Calculated properties

According to scalar-relativistic ωB97M-V, a pair of neutral I and Ta atoms in vacuum (lowest state found, head-on (180° c.m. scattering), c.m. energies) (remark: not checked against measurements) has a distance of closest approach (at 1000 eV) of 0.747 Å and a distance of closest approach (at 3000 eV) of 0.551 Å. At the scalar-relativistic CCSD(T) level, a pair of neutral H and Re atoms in vacuum (lowest state found, head-on (180° c.m. scattering), c.m. energies) (remark: not checked against measurements) shows a distance of closest approach (at 300 eV) of 0.3704 Å, a distance of closest approach (at 1000 eV) of 0.223 Å and a distance of closest approach (at 3000 eV) of 0.1294 Å. According to scalar-relativistic MP2, a pair of neutral O and Si atoms in vacuum (lowest state found, head-on (180° c.m. scattering), c.m. energies) (remark: not checked against measurements) has a distance of closest approach (at 1 eV) of 1.130 Å, a distance of closest approach (at 3 eV) of 1.105 Å, a distance of closest approach (at 10 eV) of 1.037 Å, a distance of closest approach (at 30 eV) of 0.923 Å, a distance of closest approach (at 100 eV) of 0.728 Å and a distance of closest approach (at 300 eV) of 0.4988 Å. At the scalar-relativistic r2SCAN level, a pair of neutral Cd and In atoms in vacuum (lowest state found, head-on (180° c.m. scattering), c.m. energies) (remark: not checked against measurements) shows a distance of closest approach (at 1 eV) of 2.249 Å, a distance of closest approach (at 3 eV) of 2.049 Å, a distance of closest approach (at 10 eV) of 1.779 Å, a distance of closest approach (at 30 eV) of 1.518 Å, a distance of closest approach (at 100 eV) of 1.235 Å and a distance of closest approach (at 300 eV) of 0.975 Å. At the scalar-relativistic MP2 level, a pair of neutral Ni and Pt atoms in vacuum (lowest state found, head-on (180° c.m. scattering), c.m. energies) (remark: not checked against measurements; lacks spin-orbit coupling, which matters here) shows a distance of closest approach (at 30 eV) of 1.320 Å and a distance of closest approach (at 100 eV) of 1.085 Å. At the scalar-relativistic LDA level, a pair of neutral Cd and Bi atoms in vacuum (lowest state found, head-on (180° c.m. scattering), c.m. energies) (remark: not checked against measurements; lacks spin-orbit coupling, which matters here) shows a distance of closest approach (at 1 eV) of 2.201 Å, a distance of closest approach (at 3 eV) of 2.041 Å, a distance of closest approach (at 10 eV) of 1.805 Å, a distance of closest approach (at 30 eV) of 1.559 Å and a distance of closest approach (at 100 eV) of 1.282 Å. According to scalar-relativistic PBE0, a pair of neutral Nb and Rh atoms in vacuum (lowest state found, head-on (180° c.m. scattering), c.m. energies) (remark: not checked against measurements) has a distance of closest approach (at 1000 eV) of 0.679 Å and a distance of closest approach (at 3000 eV) of 0.481 Å. At the scalar-relativistic MP2 level, an isolated pair of neutral S and Ag atoms (lowest electronic state found, head-on collision, by centre-of-mass energy) (remark: not checked against measurements) shows a distance of closest approach (at 1 eV) of 1.739 Å, a distance of closest approach (at 3 eV) of 1.652 Å, a distance of closest approach (at 10 eV) of 1.480 Å, a distance of closest approach (at 30 eV) of 1.267 Å, a distance of closest approach (at 100 eV) of 1.011 Å and a distance of closest approach (at 300 eV) of 0.793 Å.